Calculated properties

According to GGA-PBEsol, Be2CuGaTe4 in I-42m has a single-crystal elastic constant C13 of 43.67 GPa, a single-crystal elastic constant C33 of 88.51 GPa, a single-crystal elastic constant C44 of 41.82 GPa, a νH of 0.266, a polycrystalline longitudinal elastic wave velocity vl of 4.247 km s⁻¹ and a transverse wave speed cT in a polycrystalline solid of 2.397 km s⁻¹.
According to r²SCAN, CeRuSbO in No. 129 (on the lattice of CeRuAsO) has a single-crystal elastic constant C13 of 110.9 GPa, a single-crystal elastic constant C33 of 115.4 GPa, a single-crystal elastic constant C44 of 82.35 GPa, a largest atomic spin magnetic moment of 0.664 μB, a νH of 0.303 and a polycrystalline longitudinal elastic wave velocity vl of 4.757 km s⁻¹.
At the GGA-PBEsol level, Hg2Cd5S7 in I-4m2 shows a single-crystal elastic constant C13 of 54.79 GPa, a single-crystal elastic constant C33 of 73.00 GPa, a single-crystal elastic constant C44 of 25.66 GPa, a νH of 0.372, a polycrystalline longitudinal elastic wave velocity vl of 3.851 km s⁻¹ and a transverse wave speed cT in a polycrystalline solid of 1.740 km s⁻¹.
According to r2SCAN+D3(BJ), Hf3PtS7Se in P3m1 has a single-crystal elastic constant C13 of 11.81 GPa, a single-crystal elastic constant C33 of 37.31 GPa, a single-crystal elastic constant C44 of 12.35 GPa and a νH of 0.219.
At the r²SCAN level, NaLiNb2S4 in P-3m1 shows a single-crystal elastic constant C13 of 35.96 GPa, a single-crystal elastic constant C33 of 143.4 GPa, a single-crystal elastic constant C44 of 47.52 GPa, a νH of 0.222, a polycrystalline longitudinal elastic wave velocity vl of 6.183 km s⁻¹ and a transverse wave speed cT in a polycrystalline solid of 3.696 km s⁻¹.
According to r²SCAN, Fe2Ni9Si in No. 123 has a single-crystal elastic constant C13 of 173.1 GPa, a single-crystal elastic constant C33 of 312.5 GPa, a single-crystal elastic constant C44 of 148.6 GPa, a largest atomic spin magnetic moment of 3.238 μB, a νH of 0.286 and a polycrystalline longitudinal elastic wave velocity vl of 6.534 km s⁻¹.
According to GGA-PBEsol, MgCd3SeTe3 in No. 156 has a single-crystal elastic constant C13 of 29.69 GPa, a single-crystal elastic constant C33 of 68.85 GPa, a single-crystal elastic constant C44 of 10.91 GPa, a median ħω of optical transitions of 4.237 eV, a νH of 0.360 and a polycrystalline longitudinal elastic wave velocity vl of 3.360 km s⁻¹.
At the GGA-PBEsol level, Ti2Ir2Co2ZnGa in No. 115 shows a single-crystal elastic constant C13 of 210.6 GPa, a single-crystal elastic constant C33 of 250.2 GPa, a single-crystal elastic constant C44 of 117.3 GPa, a largest atomic spin magnetic moment of 0.579 μB, a νH of 0.389 and a polycrystalline longitudinal elastic wave velocity vl of 5.027 km s⁻¹.
According to GGA-PBEsol, ordered FeSn0.5Si0.5 in No. 123 (on the lattice of Fe2GaSi) has a single-crystal elastic constant C13 of 296.9 GPa, a single-crystal elastic constant C33 of 525.5 GPa, a single-crystal elastic constant C44 of 154.0 GPa, a νH of 0.327, a polycrystalline longitudinal elastic wave velocity vl of 7.502 km s⁻¹ and a transverse wave speed cT in a polycrystalline solid of 3.801 km s⁻¹.
At the GGA-PBEsol level, Co3In2 in No. 164 shows a single-crystal elastic constant C13 of 86.26 GPa, a single-crystal elastic constant C33 of 166.7 GPa, a single-crystal elastic constant C44 of 54.11 GPa, a largest atomic spin magnetic moment of 1.756 μB, a νH of 0.380 and a polycrystalline longitudinal elastic wave velocity vl of 4.361 km s⁻¹.
At the r²SCAN level, YIrP in No. 187 shows a single-crystal elastic constant C13 of 98.95 GPa, a single-crystal elastic constant C33 of 148.3 GPa, a single-crystal elastic constant C44 of 53.05 GPa, a νH of 0.339, a polycrystalline longitudinal elastic wave velocity vl of 4.879 km s⁻¹ and a transverse wave speed cT in a polycrystalline solid of 2.407 km s⁻¹.
At the GGA-PBEsol level, CdMnSi in P4/nmm (on the lattice of MgMnSi) shows a single-crystal elastic constant C13 of 70.96 GPa, a single-crystal elastic constant C33 of 204.0 GPa, a single-crystal elastic constant C44 of 35.96 GPa, a largest atomic spin magnetic moment of 1.786 μB, a νH of 0.324 and a polycrystalline longitudinal elastic wave velocity vl of 5.133 km s⁻¹.